{"formula": "B2NP", "sg": "I-42d", "xc": "GFN1-xTB (tight binding)", "transverse sound velocity vt of the polycrystalline aggregate [km/s]": 8.025, "Debye temperature from elastic constants [K]": 1280}
{"formula": "AlGaN2", "sg": "R-3m, No. 166", "case": "constrained to the ScGaN2 lattice", "xc": "WC", "electron effective mass [m_0]": 0.27}